DFT results

## N vacancy close to the interface between SiO2 and the underlying Si3N4, interface 2, depth 6.2 Å into a-Si3N4, 3 silicon neighbors
HSE06 hybrid DFT results
remark: one site in one model; one charge is only metastable; the glass itself may hold the carrier; not converged with the cell's size; this method missed its lab check; includes rebonding
vertical level above valence band of amorphous Si3N4 (charge -3 to -4): 5.21 eV
relaxation energy after the vertical transition (charge -3 to -4): 0.75 eV
vertical level above valence band of amorphous Si3N4 (charge -4 to -3): 3.49 eV
relaxation energy after the vertical transition (charge -4 to -3): 0.96 eV
mass-weighted displacement ΔQ between the charge states (-3/-4): 3.3 amu^½ Å

## diamond-cubic Ge in Fd-3m, vacancy of Ge next to interstitial F, at the measured lattice, charge -2, spin 1/2, about C1 symmetry, nucleus: Ge with 4 Ge at 2.46 to 2.52 Å, 2.52 Å from the atom with the most spin
r2SCAN on HSE06 geometries results
remark: probably depends on the cell's size; sensitive to the k-mesh; rough, as it's sensitive to the k-mesh; the isotropic part lacks core polarization
isotropic ⁷³Ge hyperfine coupling a: -22.7 MHz
axial ⁷³Ge hyperfine coupling b (A∥ = a + 2b): -2.68 MHz

## rutile titanium(IV) oxide, Ag_Ti, total magnetic moment 0 μB for q = -1 and 1 μB for q = -2, metastable configuration at q = -2
HISS results
remark: the spin is unsure; depends on the cell's size; this method missed its lab check
transition level above valence band (-1/-2): 1.48 eV
transition level below conduction band (-1/-2): 2.67 eV

## beta-trisilicon tetranitride, V_N-V_Si, charge +1, spin 1, on the N site with 3 Si at a mean 1.73 Å, about C1 symmetry, nucleus: Si with 4 N at 1.70 to 1.75 Å, 1.7 Å from the atom with the most spin
r2SCAN on HSE06 geometries results
remark: the isotropic part lacks core polarization
isotropic ²⁹Si hyperfine coupling a: 14.0 MHz
axial ²⁹Si hyperfine coupling b (A∥ = a + 2b): -0.78 MHz

## 3-layer stack of GaS in AbbA CaaC AccA stacking, site order: bottom to top, uppercase = anion
rev-vdW-DF2 results
remark: not checked against measurements
mean electrostatic potential at layer 2's atoms minus layer 1's (from the bottom): 23.8 mV
mean electrostatic potential at layer 3's atoms minus layer 2's (from the bottom): -6.9 mV

## the aqueous equilibrium [Sn(H2O)5]²⁺ + NO3⁻ ⇌ [Sn(NO3)(H2O)3]⁺ + 2 H2O, ligand, in any protonation state: nitrate
PBE0-D3(BJ)/SMD//B3LYP-D4 with no outer waters results
remark: the same calculation in ωB97M-V/SMD missed its lab check; the method's mean absolute error on like measurements is 8.8 log units
log10 of the binding constant at 25 °C: 3.4

## cubic copper in Fm-3m, suspended (111)-oriented film, 3.1 nm in thickness,, slab of 15 atomic layers, ordered N adlayer (9 atoms/nm²) on the top surface
PBEsol on rescaled r2SCAN geometries results
remark: not checked against measurements
adsorption energy per N atom (against ½ N2, negative if bound, without zero-point energy): 1.74 eV

## gas-phase dissociative electron attachment e⁻ + GeCp(OH) → GeCp⁻ (rearranged) + OH
CCSD(T)//ωB97X-D3(BJ) results
remark: not checked against measurements
thermochemical threshold energy at 0 K: 3.69 eV

## wurtzite AlN with Zn on 6.25% of the cation sites and W on 2.08% of the cation sites, stress-free, one quasi-random Al44Zn3WN48 cell, single domain
DFT-LDA results
remark: the same calculation in r2SCAN+rVV10 missed its lab check
piezoelectric constant d33: 7.0 pm/V
piezoelectric constant d31: -2.8 pm/V
piezoelectric constant d15: -3.2 pm/V
piezoelectric constant d33,f of a clamped film (along c): 5.11 pm/V

## a-In–Ga–Zn–O with cation ratio In:Ga:Zn = 1:3:6, Ga atom (with a share of the trapped electrons; neighbours O at 1.83, 1.86 and 2.04 Å; nearest metal Ga at 2.41 Å; 1.7 Å from the defect) at an O vacancy holding one H (charge -1; as H on metal; the missing O was bonded to 1 In, 2 Ga and 1 Zn; nearest metals Ga at 1.7 Å, Ga at 1.7 Å, Zn at 1.9 Å, In at 2.6 Å and Ga at 3.2 Å)
HSE06 on r2SCAN geometries results
remark: such values missed their lab check; a learned potential made the glass; metals trap two of the electrons, and in HSE06 such forms are almost never as stable as charge +1
quadrupole coupling C_Q of ⁷¹Ga: 31.2 MHz
field-gradient asymmetry η: 0.55

## amorphous organosilicate dielectric (SiCOH) with a CH2 bridge fraction of 0.25 (model composition Si32C16O48H32), reaction Si-C + H2O → Si-OH + H-C of one molecule with one Si-C bond, initial state with the molecule beside one typical 1.87 Å bond, which joins the target Si (neighbors: 2 O, 2 C) to the leaving C (neighbors: 2 H, 2 Si, angles to this bond 108°, 108° and 120°)
r2SCAN+rVV10 results
remark: the glass is a bond-switching model
Bader charge of the attacked Si: 3.03 e
Bader charge of the leaving C: -1.42 e
Bader charge of the molecule's O: -1.26 e
Bader charge of the transferred H: 0.60 e

## a-In–Ga–Zn–O with cation ratio In:Ga:Zn = 3:1:1, O atom (bonded to 4 In at 2.14 to 2.20 Å), pristine, quenched model 1
LAK on r2SCAN geometries results
remark: such values missed their lab check; a learned potential made the glass
quadrupole coupling C_Q of ¹⁷O: -2.38 MHz

## first transition state in the aqueous cleavage of the Si-Si bond of SiH2(OH)-SiF3 (a cluster model of silicon) by HF, 3 further explicit waters, etchant at 1 mol/L, associative path; at this point: Si-F forms and 2 H transfers
ωB97M-V/SMD//B3LYP-D4 results
Si-Si Wiberg bond order (bond to the leaving group): 0.86
intrinsic atomic orbital charge on the central Si: 0.86 e
intrinsic atomic orbital charge on the leaving Si: 1.58 e
Si-F Wiberg bond order (forming bond): 0.30

## gas-phase reaction CoCp2 + Si(OH)(NH2)3 → Co(OSi(NH2)3)Cp + CpH, second reactant: a molecular model of a silanol on nitride; surface modeled: silicon nitride
ωB97X-D3(BJ) results
Co-C distance (reacting bond in the first reactant): 2.08 Å
Co-C Mayer bond order (reacting bond in the first reactant): 2.18
Hirshfeld charge on the Co in the first reactant: 0.12 e
H-O distance (reacting bond in the second reactant): 0.96 Å
H-O Mayer bond order (reacting bond in the second reactant): 0.94

## a-In–Ga–Zn–O with cation ratio In:Ga:Zn = 5:1:6, Ga atom (neighbours O at 1.81, 1.84 and 1.85 Å; nearest metal In at 2.83 Å; 1.6 Å from the defect) at an O vacancy (charge +1; the missing O was bonded to 2 In and 1 Ga; nearest metals Ga at 1.6 Å, In at 2.0 Å, Zn at 3.2 Å, Zn at 3.3 Å and In at 3.3 Å)
LAK on r2SCAN geometries results
remark: not checked against measurements; a learned potential made the glass; the isotropic part lacks core polarization; this form is never the stable one in HSE06
isotropic ⁶⁹Ga hyperfine coupling: 663 MHz
principal ⁶⁹Ga hyperfine value (smallest in size): 600 MHz
principal ⁶⁹Ga hyperfine value (middle in size): 603 MHz
principal ⁶⁹Ga hyperfine value (largest in size): 786 MHz

## Ir(111) (clean surface), Cl atom (bonded to Al, and to Ir of the surface) of intact adsorbed AlMeCl2, coverage = 0.98/nm2
r2SCAN+rVV10 results
bond length Cl-Al: 2.24 Å
bond length Cl-Ir (to the surface): 2.49 Å
height above the adsorbate-free surface's top heavy atom: 2.6 Å

## Mn substituting for Ni at the Σ5 (310)[001] symmetric tilt grain boundary in NiAl with the CsCl structure, 0.78 nm² per solute atom
RPBE results
remark: not checked against measurements
Rice-Wang change in the work of separation per solute atom (negative if embrittling) (solute left where the cleavage finds it): 0.36 eV

## reactant complex of the gas-phase protolysis Cu(Me-amd) + N2H4 → Cu(NH2NH) + HMe-amd, singlet; HMe-amd: N,N'-dimethylacetamidine, Me-amd: N,N'-dimethylacetamidinate
r2SCAN-D4//ωB97X-D3(BJ) results
remark: not checked against measurements
enthalpy at 298 K relative to the separated reactants: -153.1 kJ/mol

## In3AlAs4 in P-43m, Ge on In's site, an ordered alloy, with the pure elements as reservoirs
HSE06 hybrid DFT results
remark: not checked against measurements
formation energy with Fermi level in mid gap: 0.66 eV
most stable charge with Fermi level in mid gap: 1 e
formation energy with Fermi level at valence band top (charge +1): 0.14 eV

## gas-phase reaction SiI3N(CH3)2 → CH3NCH2 + SiHI3
ωB97M-V//PBE0-D3(BJ) results
remark: this method missed its lab check on main-group barriers
activation enthalpy at 298 K (one step): 298.3 kJ/mol

## O(2×1)/Mo(110) with threefold-hollow adsorption at θ_O = 0.5, intact adsorbed GaMe3, coverage = 0.89/nm2
r2SCAN on r2SCAN+rVV10 geometries results
remark: at best metastable, as a reacted form is lower
work function with the adsorbate: 4.72 eV

## amorphous indium-zinc oxide (1:1 In:Zn), Zn atom (bonded to 4 O; 3.75 Å from the defect) at an O vacancy (charge 0; the missing O was bonded to 1 In and 3 Zn; nearest metals In at 1.7 Å, Zn at 1.7 Å, Zn at 1.7 Å, Zn at 2.6 Å and Zn at 3.3 Å)
HSE06 on r2SCAN geometries results
remark: such values missed their lab check; a learned potential made the glass
quadrupole coupling C_Q of ⁶⁷Zn: -19.7 MHz

## β-Ga2O3 in C2/m, Al on Ga's site next to interstitial O, charge -1, spin 1/2, on the Ga site with 6 O at a mean 2.00 Å, about C1 symmetry, nucleus: Ga with 5 O at 1.87 to 2.00 Å, 2.0 Å from the atom with the most spin
PBEsol on HSE06 geometries results
remark: this charge is never the stable one; the isotropic part lacks core polarization
isotropic ⁶⁹Ga hyperfine coupling a: -64.6 MHz
axial ⁶⁹Ga hyperfine coupling b (A∥ = a + 2b): -0.77 MHz

## a-In–Ga–Zn–O with cation ratio In:Ga:Zn = 4:2:3, H atom (neighbours Zn at 1.62 Å (which has 3 O), In at 2.01 Å (5 O); nearest O at 2.65 and 2.70 Å) at an O vacancy holding one H (charge +1; as H on metal; the missing O was bonded to 3 In and 1 Zn; nearest metals In at 1.9 Å, Zn at 2.0 Å, In at 2.5 Å, In at 3.1 Å and Zn at 3.5 Å)
LAK on r2SCAN geometries results
remark: such values missed their lab check, which had only other elements; a learned potential made the glass
quadrupole coupling C_Q of ²H: 0.077 MHz
field-gradient asymmetry η: 0.15